{"formula": "InSbSe", "sg": "Pm", "xc": "DFT (r2SCAN)", "r2SCAN high-frequency relative permittivity": 7.17}